Relaxed structures from a DFT study of SiH3 adsorbed on Si-terminated C54-TiSi2(111) precovered with 1.7 C6H6 per nm²

They can include metastable forms and reference structures, such as a clean host or a free molecule. Learned potentials proposed many of the starting structures, and made any amorphous part.

A slab (C18H21Si65Ti32), relaxed in rev-vdW-DF2 with the first 40 atoms held:
136
Lattice="13.9682 0 0 -5.9337 13.0041 0 0 0 25" pbc="T T F"
Si 10.981 0.555 6
Si 1.509 2.181 6
Si 6.006 3.806 6
Si 10.502 5.432 6
Si 1.03 7.057 6
Si 5.526 8.683 6
Si -3.946 10.308 6
Si 0.551 11.934 6
Si 8.08 1.548 6.934
Si -1.392 3.174 6.934
Si 3.104 4.799 6.934
Si 7.601 6.425 6.934
Si -1.871 8.05 6.934
Si 2.625 9.676 6.934
Si 7.122 11.301 6.934
Si -2.35 12.927 6.934
Ti 13.449 0.798 7.256
Ti 3.977 2.423 7.256
Ti 8.473 4.049 7.256
Ti -0.999 5.674 7.256
Ti 3.498 7.3 7.256
Ti 7.994 8.925 7.256
Ti -1.478 10.551 7.256
Ti 3.019 12.176 7.256
Ti 6.051 0.165 8.19
Ti 10.548 1.791 8.19
Ti 1.076 3.416 8.19
Ti 5.572 5.042 8.19
Ti 10.068 6.667 8.19
Ti 0.597 8.293 8.19
Ti 5.093 9.918 8.19
Ti -4.379 11.544 8.19
Si 1.948 1.04 8.512
Si 6.445 2.666 8.512
Si 10.941 4.291 8.512
Si 1.469 5.917 8.512
Si 5.965 7.542 8.512
Si -3.506 9.168 8.512
Si 0.99 10.793 8.512
Si 5.486 12.419 8.512
Si 8.505 0.481 9.449
Si 13.006 2.077 9.456
Si 3.53 3.71 9.453
Si 8.021 5.338 9.451
Si -1.447 6.955 9.455
Si 3.051 8.586 9.463
Si 7.545 10.211 9.454
Si -1.926 11.838 9.454
Si 4.34 1.299 9.74
Si 8.832 2.936 9.732
Si -0.643 4.546 9.735
Si 3.862 6.173 9.73
Si 8.359 7.798 9.735
Si -1.134 9.424 9.718
Si 7.873 12.672 9.733
Si 3.36 11.078 9.763
Si 10.906 0.66 10.526
Si 1.449 2.294 10.546
Si 5.941 3.915 10.541
Si 10.426 5.547 10.543
Si 0.963 7.169 10.538
Si 5.499 8.779 10.508
Si -4.028 10.422 10.527
Si 0.508 12.058 10.507
Ti 11.317 3.158 11.137
Ti 1.838 4.784 11.132
Ti 6.34 6.406 11.143
Ti -3.139 8.037 11.126
Ti 1.346 9.655 11.117
Ti -3.625 12.906 11.127
Ti 6.819 1.529 11.159
Ti 5.86 11.274 11.155
Ti 13.406 0.942 11.885
Ti 3.887 2.569 11.893
Ti 8.376 4.207 11.898
Ti -1.089 5.811 11.898
Ti 3.415 7.428 11.894
Ti 7.925 9.072 11.882
Ti -1.575 10.687 11.885
Ti 2.937 12.349 12.005
Si 9.197 1.882 12.246
Si 4.208 5.093 12.233
Si -0.755 8.345 12.224
Si 4.648 0.244 12.286
Si -0.276 3.481 12.265
Si 8.718 6.735 12.289
Si 8.224 11.604 12.284
Si 3.666 9.945 12.381
Si 0.561 11.842 12.832
Si 11.122 0.571 12.863
Si 1.608 2.091 12.913
Si 6.079 3.715 12.902
Si 10.592 5.33 12.907
Si 1.117 6.963 12.903
Si 5.623 8.601 12.861
Si -3.859 10.22 12.886
H 2.951 12.482 14.086
Si 3.402 11.046 14.444
H 4.653 11.227 15.248
H 3.215 3.904 15.317
H 2.298 10.538 15.32
H -2.157 7.603 15.412
H 9.31 1.511 15.536
H 4.933 5.694 15.511
H -0.212 9.156 15.509
H 11.588 2.51 15.642
C 2.925 4.906 15.639
C 3.888 5.912 15.746
C -2.31 8.659 15.652
C -1.221 9.531 15.699
C 9.432 2.571 15.771
C 10.71 3.129 15.84
H 0.832 4.404 15.82
H 9.509 8.473 15.802
H 7.308 2.926 15.946
C 1.587 5.188 15.921
C -3.602 9.147 15.864
C 8.306 3.366 16.004
C -1.422 10.888 15.969
H -0.568 11.569 16.002
C 3.515 7.198 16.146
C -3.802 10.505 16.135
C 10.862 4.482 16.153
H -2.106 4.918 16.214
H 4.27 7.983 16.23
C -2.712 11.375 16.189
C 8.459 4.718 16.319
C 1.214 6.473 16.324
H -4.814 10.886 16.292
C 9.736 5.274 16.4
C 2.179 7.477 16.441
H -2.868 12.437 16.389
H 7.579 5.338 16.505
H 0.169 6.694 16.554
H 9.858 6.327 16.663
H 1.889 8.479 16.762

A slab (C18H21Si65Ti32), relaxed in rev-vdW-DF2 with the first 40 atoms held:
136
Lattice="13.9682 0 0 -5.9337 13.0041 0 0 0 25" pbc="T T F"
Si 10.981 0.555 6
Si 1.509 2.181 6
Si 6.006 3.806 6
Si 10.502 5.432 6
Si 1.03 7.057 6
Si 5.526 8.683 6
Si -3.946 10.308 6
Si 0.551 11.934 6
Si 8.08 1.548 6.934
Si -1.392 3.174 6.934
Si 3.104 4.799 6.934
Si 7.601 6.425 6.934
Si -1.871 8.05 6.934
Si 2.625 9.676 6.934
Si 7.122 11.301 6.934
Si -2.35 12.927 6.934
Ti 13.449 0.798 7.256
Ti 3.977 2.423 7.256
Ti 8.473 4.049 7.256
Ti -0.999 5.674 7.256
Ti 3.498 7.3 7.256
Ti 7.994 8.925 7.256
Ti -1.478 10.551 7.256
Ti 3.019 12.176 7.256
Ti 6.051 0.165 8.19
Ti 10.548 1.791 8.19
Ti 1.076 3.416 8.19
Ti 5.572 5.042 8.19
Ti 10.068 6.667 8.19
Ti 0.597 8.293 8.19
Ti 5.093 9.918 8.19
Ti -4.379 11.544 8.19
Si 1.948 1.04 8.512
Si 6.445 2.666 8.512
Si 10.941 4.291 8.512
Si 1.469 5.917 8.512
Si 5.965 7.542 8.512
Si -3.506 9.168 8.512
Si 0.99 10.793 8.512
Si 5.486 12.419 8.512
Si -1.456 6.953 9.447
Si 8.509 0.456 9.453
Si 13.001 2.077 9.457
Si 3.536 3.703 9.455
Si 8.023 5.33 9.457
Si 3.039 8.594 9.451
Si 7.551 10.207 9.457
Si -1.924 11.832 9.456
Si 4.34 1.288 9.741
Si 8.836 2.92 9.741
Si -0.639 4.545 9.727
Si 3.848 6.176 9.749
Si 8.353 7.792 9.723
Si -1.118 9.419 9.719
Si 3.383 11.051 9.736
Si 7.878 12.672 9.743
Si 10.918 0.663 10.54
Si 1.444 2.277 10.541
Si 5.432 8.788 10.521
Si -4.008 10.42 10.521
Si 0.483 12.05 10.531
Si 5.954 3.913 10.557
Si 10.419 5.538 10.56
Si 0.991 7.181 10.611
Ti 6.819 1.521 11.139
Ti 11.312 3.15 11.134
Ti 1.837 4.767 11.124
Ti 6.332 6.413 11.141
Ti -3.129 8.031 11.129
Ti 1.36 9.667 11.126
Ti 5.862 11.275 11.138
Ti -3.606 12.9 11.147
Ti 13.37 0.921 11.909
Ti 3.901 2.542 11.899
Ti 8.382 4.181 11.904
Ti -1.118 5.777 11.891
Ti 7.942 9.056 11.883
Ti -1.523 10.657 11.902
Ti 2.938 12.325 11.891
Ti 3.408 7.42 11.987
Si -0.276 3.444 12.244
Si 4.223 5.059 12.215
Si 8.726 6.709 12.236
Si -0.663 8.289 12.212
Si 4.705 0.197 12.276
Si 9.189 1.849 12.281
Si 3.732 9.992 12.281
Si 8.236 11.596 12.286
Si 11.068 0.451 12.893
Si 1.606 2.084 12.911
Si 6.097 3.679 12.928
Si 10.586 5.299 12.933
Si 5.659 8.66 12.86
Si -3.841 10.22 12.861
Si 0.661 11.832 12.891
Si 1.008 6.613 13.006
H 3.84 7.424 13.915
Si 2.499 7.129 14.671
H 11.621 2.981 15.457
H -0.56 4.708 15.542
H 9.521 8.062 15.539
H 2.23 8.347 15.498
H 2.911 5.996 15.557
H 7.94 6.146 15.615
H -3.084 12.45 15.609
C 12.641 2.698 15.731
C 8.461 8.24 15.734
H 4.683 1.123 15.779
C -0.324 3.668 15.775
C 7.574 7.162 15.78
H -2.566 10.018 15.775
C -1.763 10.754 15.839
C -2.054 12.119 15.763
C 4.908 0.055 15.852
C 7.992 9.541 15.932
H 8.685 10.384 15.89
H 12.157 0.609 15.984
C 12.944 1.366 16.019
C 6.218 7.386 16.021
H -0.213 9.259 16.04
C -0.442 10.327 15.993
C 0.296 12.634 16.008
H 7.037 0.363 16.063
C 0.984 3.302 16.102
H 1.772 4.058 16.129
H 5.525 6.542 16.054
C 0.588 11.267 16.074
C 5.748 8.689 16.214
C 6.636 9.767 16.171
H 1.623 10.936 16.181
H 6.267 10.785 16.316
C 0.282 1.001 16.353
C 1.287 1.969 16.393
H 4.687 8.865 16.406
H -5.419 12.963 16.588
H 2.308 1.689 16.66

A slab (C18H21Si65Ti32), relaxed in rev-vdW-DF2 with the first 40 atoms held:
136
Lattice="13.9682 0 0 -5.9337 13.0041 0 0 0 25" pbc="T T F"
Si 10.981 0.555 6
Si 1.509 2.181 6
Si 6.006 3.806 6
Si 10.502 5.432 6
Si 1.03 7.057 6
Si 5.526 8.683 6
Si -3.946 10.308 6
Si 0.551 11.934 6
Si 8.08 1.548 6.934
Si -1.392 3.174 6.934
Si 3.104 4.799 6.934
Si 7.601 6.425 6.934
Si -1.871 8.05 6.934
Si 2.625 9.676 6.934
Si 7.122 11.301 6.934
Si -2.35 12.927 6.934
Ti 13.449 0.798 7.256
Ti 3.977 2.423 7.256
Ti 8.473 4.049 7.256
Ti -0.999 5.674 7.256
Ti 3.498 7.3 7.256
Ti 7.994 8.925 7.256
Ti -1.478 10.551 7.256
Ti 3.019 12.176 7.256
Ti 6.051 0.165 8.19
Ti 10.548 1.791 8.19
Ti 1.076 3.416 8.19
Ti 5.572 5.042 8.19
Ti 10.068 6.667 8.19
Ti 0.597 8.293 8.19
Ti 5.093 9.918 8.19
Ti -4.379 11.544 8.19
Si 1.948 1.04 8.512
Si 6.445 2.666 8.512
Si 10.941 4.291 8.512
Si 1.469 5.917 8.512
Si 5.965 7.542 8.512
Si -3.506 9.168 8.512
Si 0.99 10.793 8.512
Si 5.486 12.419 8.512
Si 8.505 0.482 9.45
Si 13.006 2.078 9.456
Si 3.531 3.71 9.453
Si 8.021 5.338 9.451
Si -1.447 6.955 9.454
Si 3.051 8.586 9.463
Si 7.545 10.211 9.453
Si -1.926 11.838 9.454
Si 4.34 1.299 9.74
Si 8.833 2.936 9.735
Si -0.644 4.546 9.735
Si 3.861 6.173 9.73
Si 8.358 7.797 9.733
Si -1.134 9.424 9.719
Si 7.873 12.673 9.733
Si 3.36 11.078 9.762
Si 10.905 0.66 10.526
Si 1.449 2.295 10.547
Si 5.941 3.915 10.543
Si 10.427 5.548 10.543
Si 0.962 7.169 10.537
Si 5.499 8.78 10.508
Si -4.028 10.422 10.526
Si 0.509 12.058 10.508
Ti 11.316 3.158 11.138
Ti 1.838 4.785 11.132
Ti 6.34 6.407 11.142
Ti -3.14 8.037 11.125
Ti 1.346 9.654 11.118
Ti -3.625 12.906 11.127
Ti 6.819 1.529 11.159
Ti 5.86 11.274 11.153
Ti 13.407 0.943 11.886
Ti 3.887 2.57 11.894
Ti 8.374 4.208 11.898
Ti -1.09 5.812 11.898
Ti 3.415 7.428 11.894
Ti 7.923 9.072 11.88
Ti -1.577 10.687 11.888
Ti 2.937 12.35 12.004
Si 4.209 5.094 12.23
Si -0.757 8.346 12.228
Si 4.648 0.244 12.286
Si 9.194 1.885 12.254
Si -0.276 3.482 12.264
Si 8.719 6.735 12.285
Si 8.222 11.604 12.283
Si 3.667 9.946 12.379
Si 0.561 11.842 12.835
Si 11.121 0.578 12.863
Si 1.609 2.093 12.914
Si 6.08 3.716 12.906
Si 10.592 5.328 12.907
Si 1.115 6.967 12.901
Si 5.623 8.601 12.861
Si -3.863 10.222 12.883
H 2.949 12.485 14.085
Si 3.4 11.048 14.441
H 4.651 11.229 15.247
H 3.229 4.006 15.301
H 2.296 10.54 15.318
H -2.257 7.611 15.415
H 4.867 5.867 15.534
H -0.339 9.194 15.528
H 9.612 1.336 15.647
C 2.894 4.991 15.632
C -2.429 8.663 15.655
C -1.354 9.553 15.71
C 9.615 2.413 15.832
H 11.77 2.566 15.79
H 0.823 4.398 15.783
C 3.812 6.036 15.761
H 9.391 8.444 15.786
H 7.461 2.557 15.897
C 10.827 3.101 15.923
C 1.543 5.212 15.903
C -3.73 9.131 15.856
C 8.407 3.098 15.979
C -1.579 10.907 15.977
H -0.736 11.601 16.014
C -3.955 10.487 16.123
C 8.409 4.471 16.232
C 10.828 4.475 16.174
C 3.381 7.299 16.174
C -2.878 11.374 16.185
H -2.192 5.013 16.253
H 7.464 5.006 16.348
C 9.62 5.158 16.337
C 1.111 6.476 16.317
H 4.101 8.115 16.278
H 8.995 10.851 16.271
H -3.054 12.433 16.382
H 9.624 6.229 16.548
H 0.055 6.65 16.537
C 2.032 7.517 16.458
H 1.696 8.502 16.79

A slab (C18H21Si65Ti32), relaxed in rev-vdW-DF2 with the first 40 atoms held:
136
Lattice="13.9682 0 0 -5.9337 13.0041 0 0 0 25" pbc="T T F"
Si 10.981 0.555 6
Si 1.509 2.181 6
Si 6.006 3.806 6
Si 10.502 5.432 6
Si 1.03 7.057 6
Si 5.526 8.683 6
Si -3.946 10.308 6
Si 0.551 11.934 6
Si 8.08 1.548 6.934
Si -1.392 3.174 6.934
Si 3.104 4.799 6.934
Si 7.601 6.425 6.934
Si -1.871 8.05 6.934
Si 2.625 9.676 6.934
Si 7.122 11.301 6.934
Si -2.35 12.927 6.934
Ti 13.449 0.798 7.256
Ti 3.977 2.423 7.256
Ti 8.473 4.049 7.256
Ti -0.999 5.674 7.256
Ti 3.498 7.3 7.256
Ti 7.994 8.925 7.256
Ti -1.478 10.551 7.256
Ti 3.019 12.176 7.256
Ti 6.051 0.165 8.19
Ti 10.548 1.791 8.19
Ti 1.076 3.416 8.19
Ti 5.572 5.042 8.19
Ti 10.068 6.667 8.19
Ti 0.597 8.293 8.19
Ti 5.093 9.918 8.19
Ti -4.379 11.544 8.19
Si 1.948 1.04 8.512
Si 6.445 2.666 8.512
Si 10.941 4.291 8.512
Si 1.469 5.917 8.512
Si 5.965 7.542 8.512
Si -3.506 9.168 8.512
Si 0.99 10.793 8.512
Si 5.486 12.419 8.512
Si -1.456 6.954 9.447
Si 8.508 0.457 9.452
Si 13 2.077 9.458
Si 3.534 3.705 9.455
Si 8.024 5.331 9.457
Si 3.038 8.595 9.452
Si 7.553 10.204 9.459
Si -1.926 11.831 9.456
Si 4.339 1.288 9.736
Si 8.836 2.921 9.741
Si -0.64 4.546 9.726
Si 8.356 7.789 9.729
Si -1.118 9.42 9.722
Si 3.382 11.051 9.736
Si 7.876 12.671 9.74
Si 3.848 6.179 9.751
Si 10.915 0.666 10.536
Si 1.443 2.278 10.541
Si 5.952 3.915 10.544
Si 10.416 5.538 10.548
Si 5.434 8.784 10.529
Si -4.005 10.416 10.536
Si 0.481 12.049 10.531
Si 0.99 7.182 10.611
Ti 6.816 1.521 11.138
Ti 11.31 3.153 11.137
Ti 1.836 4.769 11.126
Ti 6.334 6.41 11.138
Ti -3.13 8.027 11.129
Ti 1.359 9.668 11.127
Ti 5.861 11.278 11.135
Ti -3.608 12.902 11.142
Ti 13.368 0.92 11.907
Ti 3.895 2.543 11.894
Ti 8.384 4.186 11.905
Ti -1.114 5.78 11.889
Ti 7.943 9.058 11.881
Ti -1.532 10.657 11.906
Ti 2.934 12.328 11.889
Ti 3.412 7.423 11.989
Si -0.278 3.445 12.242
Si 4.22 5.063 12.217
Si -0.666 8.291 12.217
Si 4.702 0.198 12.266
Si 9.184 1.851 12.28
Si 8.716 6.716 12.267
Si 3.727 9.996 12.274
Si 8.242 11.595 12.277
Si 11.064 0.453 12.887
Si 1.601 2.084 12.912
Si 6.09 3.675 12.903
Si 10.583 5.322 12.921
Si 5.662 8.679 12.867
Si -3.844 10.201 12.888
Si 0.656 11.837 12.891
Si 1.016 6.623 13.009
H 3.842 7.423 13.929
Si 2.499 7.148 14.686
H 11.484 2.863 15.328
H -0.791 4.685 15.437
H 6.369 6.51 15.439
H 8.202 8.192 15.434
H 2.23 8.377 15.494
H -3.167 12.595 15.504
H 4.415 1.456 15.552
H 2.901 6.018 15.58
C 4.747 0.429 15.721
C 12.502 2.644 15.661
C -0.515 3.666 15.718
C 7.384 6.212 15.716
C 8.414 7.156 15.709
C -2.112 12.386 15.699
C 6.101 0.158 15.931
H 6.829 0.973 15.927
H -2.409 10.254 15.874
C -1.685 11.071 15.896
H 12.118 0.538 15.956
C 12.861 1.338 16.002
C 9.715 6.771 16.043
H 10.523 7.506 16.029
C 0.794 3.38 16.112
H 6.847 4.15 16.063
H 1.54 4.176 16.149
C 7.654 4.885 16.057
C -0.331 10.798 16.106
C 0.596 11.844 16.12
H 0.004 9.768 16.246
H 1.656 11.631 16.272
C 0.201 1.052 16.399
C 8.955 4.5 16.391
C 9.985 5.443 16.385
C 1.152 2.073 16.452
H 0.477 0.03 16.668
H 9.166 3.462 16.659
H 11 5.144 16.655
H 2.174 1.852 16.768
